Task: estimate the optB88-vdW//rev-vdW-DF2 result for the reaction MoO(OH)* → MoO2* + H* on Mo(321) (remark: this method puts whole depositions too far uphill).
Answer: reaction energy (each species adsorbed separately) -1.38 eV

Q: What does optB88-vdW//rev-vdW-DF2 give for the CHCHCH(O)CHCCC + O → CCHCH(O)CHCCC + OH reaction with all species adsorbed on Ru(10-11) (remark: not checked against measurements)?
A: The reaction energy (each species adsorbed separately) is -0.11 eV.

Task: estimate the rev-vdW-DF2 result for the reaction Zn(Me-amd)* → Zn* + Me-amd* on Rh(111) (Me-amd: N,N'-dimethylacetamidinate) (remark: this method puts whole depositions too far uphill).
Answer: reaction energy (each species adsorbed separately) -0.26 eV

Q: What does RPBE//rev-vdW-DF2 give for W(C2H4)F5* → WF5* + C2H4* on W(110) (remark: this method puts whole depositions too far uphill; a bond is so stretched that an adsorbate may be little more than its pieces)?
A: The reaction energy (each species adsorbed separately) is -1.33 eV.

Task: estimate the RPBE//rev-vdW-DF2 result for the reaction Mo(OH)Cl4* + H* → MoCl4* + H2O* on Si-terminated Mo3Si(110) (remark: this method puts whole depositions too far uphill).
Answer: reaction energy (each species adsorbed separately) 0.09 eV

Task: estimate the optB88-vdW//rev-vdW-DF2 result for the reaction hfac* + H2O2* → Hhfac* + OOH* on Ir(111) (Hhfac: hexafluoroacetylacetone (enol), hfac: hexafluoroacetylacetonate) (remark: not checked against measurements).
Answer: reaction energy (each species adsorbed separately) -0.08 eV

Task: estimate the ωB97M-V//r2SCAN+rVV10 result for the reaction O-H* + Ru(EtCp)(NC4H4) → O-Ru(EtCp)* + pyrrole (Ru(EtCp)(NC4H4) = (ethylcyclopentadienyl)(pyrrolyl)ruthenium) at a full inhibitor layer of acetic acid (bound by AcOH + OH* → C2H3O2* + H2O; 3.4 per nm²) on a-SiO2 (4.1 OH/nm²) (1.45 nm² cell) (remark: not checked against measurements; one patch of a glass that a learned potential made; the slab has a lower form).
Answer: reaction energy (from the separated reactants to the adsorbed products) 0.53 eV

Q: What does r2SCAN+rVV10 give for the reaction O-H* + Ti(NMe2)4 → O-Ti(NMe2)3* + HNMe2 (Ti(NMe2)4 = tetrakis(dimethylamido)titanium) on amorphous Al2O3 with 7.2 OH per nm² (1.11 nm² cell) (remark: not checked against measurements; one patch of a glass that a learned potential made; other bonds change too; the slab has a lower form)?
A: The reaction energy (from the separated reactants to the separated products) is -2.06 eV.